Calculations on CaNb3O6 (Immm) with DFT (r2SCAN) yield an electron effective mass along b of 1.2 mₑ, an electron effective mass along a of 1.8 mₑ and a me* along c of 2.6 mₑ.

Calculations on PuIr3B2 (P6/mmm) with DFT (r2SCAN) (remark: metallic, and in good metals electrons carry most of the heat) yield a ratio of bulk to shear moduli (K/G) of 1.80, a longitudinal speed of sound of 5.13 km/s, a transverse speed of sound of 2.90 km/s, a mean sound velocity vm of 3.22 km/s, a Debye temperature θD of 403 K and a minimum lattice thermal conductivity κ_min of 1.1 W m⁻¹ K⁻¹.

With r2SCAN+rVV10, we obtain for C20H26MnN4O12S2 (P-1) an elastic modulus c24 of -2.3 GPa, an elastic modulus c25 of -5.5 GPa, an elastic modulus c26 of 1.4 GPa, an elastic modulus c34 of -13.9 GPa, an elastic modulus c35 of -5.0 GPa and an elastic modulus c36 of 8.5 GPa.

Calculations on ordered Mg0.5Hg0.5Br (R-3m) with r2SCAN+rVV10 yield a distance to the convex hull of 104 meV/atom, a cohesive energy per atom of 2.56 eV/atom, a theoretical density of 5.00 g/cm3 and a formation energy per atom including spin-orbit coupling of -1.154 eV/atom.